Computed values

crystal & system & functional & remark & result \\
\hline
HfSi2 on SiGe(001) & - & r2SCAN with HSE06 band edges & - & n-type SBH 0.73 eV; p-type SBH 0.30 eV \\
Cr (110)/SnO2 (110) stack & - & r2SCAN+rVV10 with HSE06 band edges & - & n-type SBH -0.38 eV \\
Mg in place of In at the interface of Au(001) on InP(001) & 1.43×10¹⁴ per cm² & HSE06 & a lone dopant may differ; an idealized interface; the same calculation in r2SCAN failed its lab check on Si and Ge & n-type Schottky barrier height 0.62 eV; hole barrier height 0.73 eV \\
tetragonal TaO2 (110) on top of tetragonal ZnSiAs2 (100) & - & r2SCAN+rVV10 with HSE06 band edges & this method failed a lab check: a barrier's change between two metals on one substrate & n-type SBH 0.65 eV; p-type SBH 1.04 eV \\
Ir on AlGaSb2(001) & - & r2SCAN with HSE06 band edges & this method failed a lab check: a barrier's change between two contacts on one III–V crystal; this method failed a lab check: a barrier's change between two nitrides or other such compounds on Si or Ge & n-type SBH 0.50 eV; p-type SBH 0.35 eV \\
tetragonal Zr3Si (100) on top of tetragonal MgGeP2 (100) & - & r2SCAN+rVV10 with HSE06 band edges & this method failed a lab check: a barrier's change between two metals on one substrate & n-type SBH 1.18 eV; p-type SBH 0.91 eV \\
orthorhombic Cr3C (001) on top of tetragonal BaO2 (110) & - & r2SCAN+rVV10 with HSE06 band edges & this method failed a lab check: a barrier's change between two metals on one substrate & n-type SBH -0.19 eV; p-type SBH 4.05 eV \\
cubic TaC (100) on top of cubic SrTe (100) & - & r2SCAN+rVV10 with HSE06 band edges & this method failed a lab check: a barrier's change between two metals on one substrate & n-type SBH 0.83 eV; p-type SBH 1.37 eV \\
Zn substituting for Ga at the As-terminated ErAs(001)/GaAs(001) interface & sheet concentration of 1.56×10¹⁴ atoms/cm² & r²SCAN & the Fermi level reaches a band edge; an idealized interface; this method failed its lab check on Si and Ge & n-type Schottky barrier height 0.97 eV; hole barrier height -0.01 eV \\
monolayer HfSe2 on Ga(010) & - & r2SCAN+rVV10 with HSE06 band edges & this method failed a lab check: a barrier's change between two contacts, against spectra & n-type SBH 0.219 eV; p-type SBH 0.917 eV \\
hexagonal WC (10-10) on top of tetragonal HgI2 (001) & - & r2SCAN+rVV10 with HSE06 band edges & this method failed a lab check: a barrier's change between two metals on one substrate & n-type SBH 1.01 eV; p-type SBH 0.76 eV \\
P6/mmm LaCu2(0001) on F-43m GaP(110) & - & r2SCAN+rVV10 with HSE06 band edges & this method failed a lab check: a barrier's change between two metals on one substrate & n-type SBH 1.21 eV; p-type SBH 1.00 eV \\
cubic LiZn (100) on top of orthorhombic CaNb2O4 (100) & - & r2SCAN+rVV10 with HSE06 band edges & this method failed a lab check: a barrier's change between two metals on one substrate & n-type SBH 1.62 eV; p-type SBH 0.47 eV \\
cubic Ca (111) on top of tetragonal CdSiAs2 (110) & - & r2SCAN+rVV10 with HSE06 band edges & this method failed a lab check: a barrier's change between two metals on one substrate & n-type SBH 0.52 eV; p-type SBH 0.93 eV \\
cubic TiIr3 (110) on top of tetragonal SnO2 (110) & - & r2SCAN+rVV10 with HSE06 band edges & this method failed a lab check: a barrier's change between two metals on one substrate & n-type SBH -0.19 eV; p-type SBH 3.05 eV \\
Ti on F-terminated diamond(110) & - & r2SCAN with HSE06 band edges & this method failed its lab check & n-type SBH 2.04 eV; p-type SBH 3.26 eV \\